Calculated properties

formula & space group & functional & bulk modulus [GPa] \\
\hline
LaHgHfP₃ & #11 & PBEsol & 77 \\
WRu₂Cu & #225 & PBEsol & 293 \\
Rb₂HgGeSe₄ & #121 & PET-OMAD-S (machine-learned potential) & 21 \\
MoPt₂Cu & #123 & EAM (force field) & 195 \\
Sr₂Sb₂O₅ & #12 & MACE-MPA-0 (machine-learned potential) & 37 \\
MgHg4SSeTe3 & Cm & PBEsol & 44 \\
Zr₃SiSe & #63 & MACE-MPA-0 (machine-learned potential) & 112 \\
NbPdAl & #107 & SevenNet-l3i5 (machine-learned potential) & 169 \\